| crystal | case | method | remark | result |
|---|---|---|---|---|
| hydroxylated MgO(111) with 13.1 bridging OH groups nm⁻² | reaction O-H* + HfCl4 → O-HfCl3* + HCl (first ligand exchange), periodic surface cell, 0.91 nm² | transition-state theory on ωB97M-V//r2SCAN+rVV10 | r2SCAN+rVV10 missed its lab check on barriers | log10 of the rate constant of crossing the barrier in s⁻¹ (from the adsorbed state, 100 °C) 6.5; log10 of the rate constant of crossing the barrier in s⁻¹ (from the adsorbed state, 200 °C) 7.9; log10 of the rate constant of crossing the barrier in s⁻¹ (from the adsorbed state, 300 °C) 8.8; log10 of the rate constant of crossing the barrier in s⁻¹ (from the adsorbed state, 400 °C) 9.4 |
| Si(111) covered by 1 ML H (one per top Si atom) | etch step (*Si)2SiF2 + HF(g) + HF(g) → (*Si)SiF3 + *SiH + HF(g) (HF breaking the Si-Si back bond, with a second HF as the proton's relay; once the site has reacted with 1 HF), 1.15 nm^2 surface supercell | transition-state theory on HSE06-D3(BJ)//r2SCAN+rVV10 | r2SCAN+rVV10 missed its lab check on barriers | log10 of the rate constant of crossing the barrier in s⁻¹ (from the adsorbed state, 25 °C) -12.5; log10 of the rate constant of crossing the barrier in s⁻¹ (from the adsorbed state, 250 °C) -1.9; log10 of the rate constant of crossing the barrier in s⁻¹ (from the adsorbed state, 600 °C) 3.8 |
| 2×1-reconstructed clean Si(001) | reaction SiH4(g) → SiH3* + H* (dissociative adsorption; SiH3 goes to the Ge atom and H to the Si atom) at neighbouring atoms of two dimers in one row (bare Si and bare Ge), periodic surface cell, 2.36 nm² | transition-state theory on rev-vdW-DF2//r2SCAN+rVV10 | r2SCAN+rVV10 missed its lab check on barriers; a state with two lone dangling bonds may have a lower, spin-polarized form | log10 of the rate constant of crossing the barrier in s⁻¹ (from the adsorbed state, 800 °C) 10.0 |
| amorphous SiO2 with 1.4 × 10¹⁴ free OH groups/cm² | etch step (*O)3Si(OH) + HF(g) + HF(g) → (*O)2SiF(OH) + *OH + HF(g) (HF breaking the Si-O back bond, with a second HF as the proton's relay), initial coordination shell of the reacting Si: 4 O at 1.62, 1.63, 1.65 and 1.66 Å, scissile bond 1.66 Å, supercell area 1.45 nm² | transition-state theory on HSE06-D3(BJ)//r2SCAN+rVV10 | r2SCAN+rVV10 missed its lab check on barriers; a higher saddle may lie on the way; a lower adsorbed state, with the proton already passed, may exist; one patch of a glass that a learned potential made; one site of one small amorphous model; the surface is metastable, as it has a lower form | log10 of the rate constant of crossing the barrier in s⁻¹ (from the adsorbed state, 25 °C) -2.5; log10 of the rate constant of crossing the barrier in s⁻¹ (from the adsorbed state, 250 °C) 4.1; log10 of the rate constant of crossing the barrier in s⁻¹ (from the adsorbed state, 600 °C) 7.5 |
| β-Si3N4(0001) with mixed NH2 (6.0 per nm²) and NH (6.0 per nm²) termination | reaction N-H* + Si(nPr)(OMe)3 → N-Si(nPr)(OMe)2* + MeOH (first ligand exchange), periodic surface cell, 1.50 nm² | transition-state theory on ωB97M-V//r2SCAN+rVV10 with a CCSD(T) cluster correction | r2SCAN+rVV10 missed its lab check on barriers; a higher saddle may lie on the way | log10 of the rate constant of crossing the barrier in s⁻¹ (from the adsorbed state, 100 °C) -3.8; log10 of the rate constant of crossing the barrier in s⁻¹ (from the adsorbed state, 200 °C) -0.5; log10 of the rate constant of crossing the barrier in s⁻¹ (from the adsorbed state, 300 °C) 1.7; log10 of the rate constant of crossing the barrier in s⁻¹ (from the adsorbed state, 400 °C) 3.2 |
| 2×1-reconstructed clean Ge(001) | reaction BH3(g) → BH2* + H* (dissociative adsorption; BH2 goes to the Sn atom and H to the Ge atom) at the two atoms of one dimer (bare Ge and bare Sn), periodic surface cell, 2.56 nm² | transition-state theory on rev-vdW-DF2//r2SCAN+rVV10 | r2SCAN+rVV10 missed its lab check on barriers; the adsorbed state is at another site | log10 of the rate constant of crossing the barrier in s⁻¹ (from the adsorbed state, 300 °C) 9.1; log10 of the rate constant of crossing the barrier in s⁻¹ (from the adsorbed state, 400 °C) 9.7; log10 of the rate constant of crossing the barrier in s⁻¹ (from the adsorbed state, 500 °C) 10.2 |
| hydroxylated (0001) surface of α-Al2O3 with a bridging OH density of 15.3 nm⁻² | reaction O-H* + AlMe2Cl → O-AlMeCl* + CH4 (first ligand exchange), periodic surface cell, 1.37 nm² | transition-state theory on rev-vdW-DF2//r2SCAN+rVV10 | r2SCAN+rVV10 missed its lab check on barriers | log10 of the rate constant of crossing the barrier in s⁻¹ (from the adsorbed state, 100 °C) 6.0; log10 of the rate constant of crossing the barrier in s⁻¹ (from the adsorbed state, 200 °C) 7.4; log10 of the rate constant of crossing the barrier in s⁻¹ (from the adsorbed state, 300 °C) 8.3; log10 of the rate constant of crossing the barrier in s⁻¹ (from the adsorbed state, 400 °C) 8.9 |
| Ge(100)-(2×1)-H with singly H-terminated dimer atoms | reaction Ge-H* + MoO2Cl2 → Ge-Cl* + MoHO2Cl (ligand's swap with surface hydrogen), periodic surface cell, 1.28 nm² | transition-state theory on HSE06-D3(BJ)//r2SCAN+rVV10 with a ωB97M-V cluster correction | not checked against measurements; the products lie above the transition state | log10 of the rate constant of crossing the barrier in s⁻¹ (from the adsorbed state, 300 °C) 4.2; log10 of the rate constant of crossing the barrier in s⁻¹ (from the adsorbed state, 400 °C) 5.4 |
| otherwise uncovered (10-10) GaN at a lateral lattice strain of −3.0% | reaction H* + H* → H2(g) (recombinative desorption) at two bonded surface atoms (Ga-H and N-H), periodic surface cell, 1.24 nm² | transition-state theory on RPBE//r2SCAN+rVV10 | r2SCAN+rVV10 missed its lab check on barriers | log10 of the rate constant of crossing the barrier in s⁻¹ (700 °C) 1.1; log10 of the rate constant of crossing the barrier in s⁻¹ (900 °C) 3.3; log10 of the rate constant of crossing the barrier in s⁻¹ (1100 °C) 4.8 |
| Re(0001) with 3.8 Cl/nm² on the terrace | etch step *ReCl + *Cl → ReCl2(g) (the Re is an adatom, and takes Cl from the terrace), 1.05 nm^2 surface supercell | transition-state theory on RPBE//r2SCAN+rVV10 | not checked against measurements; a higher saddle may lie on the way; the products lie above the transition state | log10 of the rate constant of crossing the barrier in s⁻¹ (25 °C) 3.3; log10 of the rate constant of crossing the barrier in s⁻¹ (250 °C) 7.4; log10 of the rate constant of crossing the barrier in s⁻¹ (600 °C) 9.6 |
| Rh(111) clean surface | reaction WCl5 → WCl4* + Cl* (dissociative adsorption), periodic surface cell, 0.99 nm² | transition-state theory on rev-vdW-DF2//r2SCAN+rVV10 | r2SCAN+rVV10 missed its lab check on barriers; its electronic state is in doubt; r2SCAN+rVV10's magnetism here may be an artefact | log10 of the rate constant of crossing the barrier in s⁻¹ (from the adsorbed state, 100 °C) 11.3; log10 of the rate constant of crossing the barrier in s⁻¹ (from the adsorbed state, 200 °C) 11.6; log10 of the rate constant of crossing the barrier in s⁻¹ (from the adsorbed state, 300 °C) 11.8; log10 of the rate constant of crossing the barrier in s⁻¹ (from the adsorbed state, 400 °C) 11.9 |
| α-AlF3(01-12) at its fivefold site | ligand transfer F* + SiCl2(CH3)2 → Cl* + SiFCl(CH3)2, which hands Cl to a top Al atom (originally bonded to 5 F), 1.92 nm² cell | transition-state theory on r2SCAN+rVV10 | this method missed its lab check on barriers; the products lie above the transition state | log10 of the rate constant of crossing the barrier in s⁻¹ (from the adsorbed state, 150 °C) 8.1; log10 of the rate constant of crossing the barrier in s⁻¹ (from the adsorbed state, 250 °C) 8.9; log10 of the rate constant of crossing the barrier in s⁻¹ (from the adsorbed state, 350 °C) 9.4 |
| HfF4(100) carrying one additional HfF4 formula unit | ligand transfer F* + Hhfac → hfac* + HF, which hands hfac to the added Hf atom (originally bonded to 6 F), 1.52 nm^2 surface supercell | transition-state theory on ωB97M-V//r2SCAN+rVV10 | r2SCAN+rVV10 missed its lab check on barriers; a lower path may exist; the products lie above the transition state | log10 of the rate constant of crossing the barrier in s⁻¹ (from the adsorbed state, 150 °C) 4.2; log10 of the rate constant of crossing the barrier in s⁻¹ (from the adsorbed state, 250 °C) 5.8; log10 of the rate constant of crossing the barrier in s⁻¹ (from the adsorbed state, 350 °C) 7.0 |
| Si(001)-2x1:H | reaction H* + H* → H2(g) (recombinative desorption) at neighbouring atoms of two dimers in one row (Si-H and C-H), periodic surface cell, 2.36 nm² | transition-state theory on rev-vdW-DF2//r2SCAN+rVV10 | r2SCAN+rVV10 missed its lab check on barriers | log10 of the rate constant of crossing the barrier in s⁻¹ (400 °C) -7.1; log10 of the rate constant of crossing the barrier in s⁻¹ (600 °C) -2.3; log10 of the rate constant of crossing the barrier in s⁻¹ (800 °C) 0.7; log10 of the rate constant of crossing the barrier in s⁻¹ (1000 °C) 2.8 |
| hydroxylated monoclinic ZrO2(-111), with 4.5 bridging OH per nm² | reaction O-H* + O-Zr(NEtMe)3* → (O)2Zr(NEtMe)2* + HNEtMe (later ligand exchange; following O-H* + Zr(NEtMe)4 → O-Zr(NEtMe)3* + HNEtMe; the grafted Zr is bonded to two O of the surface), 1.33 nm² cell | transition-state theory on rev-vdW-DF2//r2SCAN+rVV10 | r2SCAN+rVV10 missed its lab check on barriers; the products lie above the transition state | log10 of the rate constant of crossing the barrier in s⁻¹ (100 °C) 0.9; log10 of the rate constant of crossing the barrier in s⁻¹ (200 °C) 3.6; log10 of the rate constant of crossing the barrier in s⁻¹ (300 °C) 5.3; log10 of the rate constant of crossing the barrier in s⁻¹ (400 °C) 6.5 |
| Mo(110) with 0.9 F/nm² on the terrace | etch step *MoOF2 + *F → MoOF3(g) (the Mo is an adatom, and takes F from the terrace), 1.12 nm^2 surface supercell | transition-state theory on rev-vdW-DF2//r2SCAN+rVV10 | not checked against measurements; the products lie above the transition state | log10 of the rate constant of crossing the barrier in s⁻¹ (25 °C) 4.6; log10 of the rate constant of crossing the barrier in s⁻¹ (250 °C) 8.0; log10 of the rate constant of crossing the barrier in s⁻¹ (600 °C) 9.8 |
| clean Si(001)-2×1, strained by +3.0% in its plane | reaction Sb (second layer) + Si (top layer) → Sb (top layer) + Si (second layer) (direct exchange between the top two layers; the two bonded atoms swap places directly, with no adatom or vacancy to help), 2.51 nm² cell | transition-state theory on HSE06-D3(BJ)//r2SCAN+rVV10 | not checked against measurements; a bare dimer is flat rather than buckled in some state; its electronic state is in doubt; on this stretched face a flat dimer may be lower | log10 of the rate constant of crossing the barrier in s⁻¹ (400 °C) 5.9; log10 of the rate constant of crossing the barrier in s⁻¹ (600 °C) 7.5; log10 of the rate constant of crossing the barrier in s⁻¹ (800 °C) 8.6; log10 of the rate constant of crossing the barrier in s⁻¹ (1000 °C) 9.3 |
| otherwise H-covered AlN(0001) | reaction GaCH3(g) + NH2* → NH(GaH(CH3))* (insertion in a surface bond) at a surface Al atom, H on three top atoms in four, a neighbouring Al bears H, 1.00 nm² cell | transition-state theory on r2SCAN+rVV10 | not checked against measurements; a higher saddle may lie on the way; an electron probably moves on adsorption; the surface has already gained unpaired spins; the surface rearranged as it relaxed | log10 of the rate constant of crossing the barrier in s⁻¹ (from the adsorbed state, 1100 °C) 9.3; log10 of the rate constant of crossing the barrier in s⁻¹ (from the adsorbed state, 1350 °C) 9.9; log10 of the rate constant of crossing the barrier in s⁻¹ (from the adsorbed state, 1600 °C) 10.4 |
| Co(0001) with 1.2 I per nm² on its terrace | etch step *Co + *I → CoI(g) (the Co is an adatom, and takes I from the terrace), 0.84 nm² cell | transition-state theory on RPBE//r2SCAN+rVV10 | not checked against measurements; a higher saddle may lie on the way; the products lie above the transition state | log10 of the rate constant of crossing the barrier in s⁻¹ (25 °C) 10.4; log10 of the rate constant of crossing the barrier in s⁻¹ (250 °C) 11.3; log10 of the rate constant of crossing the barrier in s⁻¹ (600 °C) 11.8 |
| Ti(0001) with 0.8 I/nm² on the terrace | etch step *TiI2 + *I → TiI3(g) (the Ti is an adatom, and takes I from the terrace), 1.19 nm^2 surface supercell | transition-state theory on rev-vdW-DF2//r2SCAN+rVV10 | not checked against measurements; a higher saddle may lie on the way; its electronic state is in doubt; r2SCAN+rVV10's magnetism here may be an artefact; the products lie above the transition state | log10 of the rate constant of crossing the barrier in s⁻¹ (25 °C) 10.4; log10 of the rate constant of crossing the barrier in s⁻¹ (250 °C) 11.3; log10 of the rate constant of crossing the barrier in s⁻¹ (600 °C) 11.8 |
| clean AlN(10-10) | reaction Ga (adatom) + Al (top layer) → Ga (top layer) + Al (adatom) (an adatom's exchange into the top layer), 1.23 nm² cell | transition-state theory on rev-vdW-DF2//r2SCAN+rVV10 | not checked against measurements | log10 of the rate constant of crossing the barrier in s⁻¹ (1100 °C) 3.6; log10 of the rate constant of crossing the barrier in s⁻¹ (1350 °C) 5.0; log10 of the rate constant of crossing the barrier in s⁻¹ (1600 °C) 6.0 |
| pristine monoclinic HfO2(-111) | ligand transfer O* + TiF4 → O-TiF3* + F*, which hands F to a top Hf atom (originally bonded to 6 O), 1.31 nm^2 surface supercell | transition-state theory on r2SCAN+rVV10 | not checked against measurements; a higher saddle may lie on the way; the barrier may be largely the molecule's release from another site | log10 of the rate constant of crossing the barrier in s⁻¹ (from the adsorbed state, 150 °C) 9.6; log10 of the rate constant of crossing the barrier in s⁻¹ (from the adsorbed state, 250 °C) 10.4; log10 of the rate constant of crossing the barrier in s⁻¹ (from the adsorbed state, 350 °C) 11.0 |